Within DFT-r2SCAN, Ba₃NbO₆ (space group P1) is found to have a highest longitudinal piezoelectric charge constant of 13.9 pC/N, a maximum longitudinal piezoelectric constant e_33 of 1.04 C/m2, a max. clamped-film piezoelectric constant e31,f of 0.85 C/m2, a hydrostatic charge constant (d_h) of 4.5 pC/N and a maximum shear piezoelectric coefficient of 37.2 pC/N.